DFT results

We ran DFT (r2SCAN) on Ba32Ga12O in P1 and found that its formation energy is -0.38 eV per atom.
We ran DFT (r2SCAN) on ordered K0.5Na0.5Sr2Ti2TaN6 in P4/nmm and found that its formation energy is -1.41 eV per atom.